Formula & Symmetry & Case & Functional & Si–Si distance for the most elongated Si–Si neighbor pair under 0% shear strain [Å] & Si–Si distance for the most elongated Si–Si neighbor pair under 1.4% shear strain [Å] & Si–Si distance for the most elongated Si–Si neighbor pair under 3.5% shear strain [Å] & Si–Si distance for the most elongated Si–Si neighbor pair under 7% shear strain [Å] & Si–Si distance for the most elongated Si–Si neighbor pair under 10.5% shear strain [Å] & Si–Si distance for the most elongated Si–Si neighbor pair under 14% shear strain [Å] \\
\hline
elemental silicon & Fd-3m & ordered alloy with Sb substituting for 1 of 16 Si atoms, neutral Si15Sb supercell, space group F-43m, (111)[11-2] shear, all other stress components relaxed & r2SCAN meta-GGA & 2.369 & 2.370 & 2.371 & 2.376 & 2.382 & 2.389 \\